NdCuS<sub>2</sub> (#14); HSE06 hybrid DFT (remark: 4f levels left out); theoretical minimum direct band gap 2.05 eV; theoretical E<sub>gap</sub> with SO coupling 2.04 eV
La3Sc (Pm-3m); r2SCAN+rVV10; formation energy per atom 0.0 eV per atom
CdInSbTe (#160); r2SCAN meta-GGA; density ρ 5.61 g/cm³; decomposition energy ΔE<sub>d</sub> (compound minus competing phases) 18 meV/atom; atomization energy per atom 2.46 eV per atom
Bi<sub>16</sub>SiO<sub>19</sub>(SO<sub>3</sub>)<sub>7</sub> (#1); HSE06 hybrid DFT; theoretical band-gap energy 3.7 eV
Y<sub>2</sub>ZnGe<sub>3</sub> (#62); r2SCAN meta-GGA; shear modulus 52 GPa; elastic modulus 128 GPa
In(SH)S (#31); HSE06 hybrid DFT; theoretical minimum direct band gap 2.05 eV; theoretical E<sub>gap</sub> with SO coupling 2.00 eV
Ag<sub>2</sub>HgGeSe<sub>2</sub>S<sub>2</sub> (#5); r2SCAN+rVV10; formation energy per atom -0.3 eV per atom
InTa<sub>3</sub>O<sub>9</sub> (#11); HSE06 hybrid DFT; theoretical minimum direct band gap 4.63 eV; density ρ 8.30 g/cm³; decomposition energy ΔE<sub>d</sub> (compound minus competing phases) 62 meV/atom
FeRh<sub>5</sub>Al<sub>6</sub> (#71); r2SCAN meta-GGA; net magnetization 0.0 μB per atom
Cs<sub>2</sub>SnSb<sub>2</sub>S<sub>6</sub> (#147), (10-12) slab; r2SCAN meta-GGA; surface energy 0.2 J m⁻²
CdI2-type germanium ditelluride; a search for surface states (r2SCAN+rVV10, from the crystal's gap and with no slab) (remark: with no slab calculated); theoretical band gap of the surface at the semilocal level 0.00 eV
gallium monoxide (#194), spin-restricted; HSE06 hybrid DFT; formation energy per atom -1.5 eV per atom